{"compound": "W2MoReS8", "space_group": "Cm", "system": "+1% equibiaxial strain in (100)", "method": "GFN1-xTB (tight binding)", "DOS near EF (about ±0.4 eV) [states/eV per atom]": 0.228}
{"compound": "Hf2Au", "space_group": "I4/mmm", "system": "-0.75% uniaxial strain parallel to [100]", "method": "PBEsol", "lattice parameter c [Å]": 11.61, "volumetric mass density [g/cm³]": 15.44, "average nearest-neighbor distance ⟨dNN⟩ [Å]": 2.945, "minimum first-shell coordination distance d_min of Au [Å]": 2.945, "d_max from Au to its first coordination shell [Å]": 3.217, "strain averaged over the two transverse directions [%]": 0.257, "experiment": "unstrained Hf2Au (C11b, I4/mmm): a = 3.231, c = 11.606 Å"}
{"compound": "Ga5As4Sb", "space_group": "R3m", "system": "-1% biaxial strain in the (10-10) plane", "method": "MACE-MPA-0 (machine-learned potential)", "atomic volume [Å³/atom]": 24.5}
{"compound": "GaB3P4", "space_group": "P-43m", "system": "P-42m-ordered", "method": "PBEsol", "lattice parameter along the a axis [Å]": 4.762, "volumetric mass density [g/cm³]": 3.476, "average nearest-neighbor distance ⟨dNN⟩ [Å]": 2.041}
{"compound": "WMo2S6", "space_group": "Cm", "system": "+1.5% uniaxial strain parallel to [010]", "method": "optB88-vdW", "theoretical energy gap [eV]": 0.87}
{"compound": "AlMo", "space_group": "Cmmm", "system": "lattice fixed to that of TiMo", "method": "MACE-MPA-0 (machine-learned potential)", "lowest optical-branch frequency at the BZ center (negative for an imaginary mode) [cm⁻¹]": -81.40}
{"compound": "BaCr7O12", "space_group": "Im-3", "method": "r2SCAN", "max. atomic spin moment ms [Bohr magnetons]": 3.010}
{"compound": "Ti4AlSiC2", "space_group": "Pm", "system": "external pressure of 20 GPa", "method": "PBE", "atomic volume [Å³/atom]": 12.1}
{"compound": "ordered W0.25Mo0.75S2", "space_group": "Pmm2", "method": "rev-vdW-DF2", "enthalpy of formation [eV/atom]": -1.02}
{"compound": "Hg4SeSTe2", "space_group": "P4/mmm", "method": "r2SCAN+rVV10", "enthalpy of formation [eV/atom]": -0.06}
{"compound": "CdI2-type magnesium dichloride", "method": "PBEsol+D3(BJ)", "lowest optical-branch frequency at the BZ center (negative for an imaginary mode) [cm⁻¹]": 171.8}
{"compound": "gold", "method": "optB86b-vdW", "DOS near EF (about ±0.2 eV) [states/eV per atom]": 0.288, "Fermi-surface average of vF [10⁵ m/s]": 13.35, "Voigt–Reuss–Hill shear modulus [GPa]": 21.59, "Hill-averaged Young's modulus [GPa]": 61.97, "elastic stiffness coefficient c11 [GPa]": 174.8, "elastic stiffness coefficient c12 [GPa]": 151.0, "experiment": "shear modulus = 28 GPa (fcc, polycrystal), Young's modulus = 78 GPa (293 K), C11 = 186 GPa (fcc, single crystal, 298 K), C12 = 158 GPa (fcc, single crystal)"}
{"compound": "RhCo", "space_group": "P-6m2", "system": "+3% biaxial strain in the (0001) plane", "method": "PBEsol", "DOS near EF (about ±0.2 eV) [states/eV per atom]": 1.209, "Fermi-surface average of vF [10⁵ m/s]": 3.288, "spin polarisation in the vicinity of the Fermi level [%]": -4.59, "max. atomic spin moment ms [Bohr magnetons]": 1.964, "energy relative to the unstrained structure [meV atom⁻¹]": 32.40, "direction-averaged in-plane stress σip (positive for tension) [GPa]": 12.93}
{"compound": "GaAlNSb", "space_group": "P3m1", "method": "PBEsol", "DOS near EF (about ±0.2 eV) [states/eV per atom]": 0.241}
{"compound": "cubic double perovskite Ba2CaMoO6", "method": "LDA", "enthalpy of formation [eV/atom]": -3.22}
{"compound": "Ruddlesden-Popper Sr2ZrO4", "space_group": "I4/mmm", "system": "external pressure of 4 GPa", "method": "PET-MAD-S 1.6 (machine-learned potential)", "atomic volume [Å³/atom]": 15.0}
{"compound": "Zn2InGaO5", "space_group": "P63/mmc", "method": "r2SCAN", "remark": "doubtful: it includes the strain energy of another functional's geometry", "enthalpy of formation [eV/atom]": -1.85}
{"compound": "HfZrAs2I2", "system": "2D slab", "method": "LDA", "ionization potential (IP) [eV]": 4.81}
{"compound": "V2STe2", "space_group": "P3m1", "system": "-3.6% biaxial strain in the (0001) plane", "method": "HSE06", "magnetic moment per atom [Bohr magnetons per atom]": 0.00}
{"compound": "La2MoFeSi2", "space_group": "P-4m2", "method": "SevenNet-0 (machine-learned potential)", "enthalpy of formation [eV/atom]": -0.58}
{"compound": "In2GaAlN4", "space_group": "Pm", "system": "+5.4% [001]/[010] shear strain", "method": "HSE06@PBE", "theoretical min. direct gap [eV]": 1.775}
{"compound": "MoSeTe", "space_group": "Pm", "system": "+1.6% equibiaxial strain in (001)", "method": "PBE+D2", "theoretical energy gap [eV]": 0.47}
{"compound": "Pb4SnTe5", "space_group": "C2/m", "system": "biaxially strained by +1% in the (100) plane, cell otherwise fixed", "method": "PBEsol", "remark": "doubtful", "hole effective mass (harmonic mean over directions) [m0]": 0.095}
{"compound": "PZT 50/50", "space_group": "Amm2", "method": "PBEsol", "atomic volume [Å³/atom]": 13.6}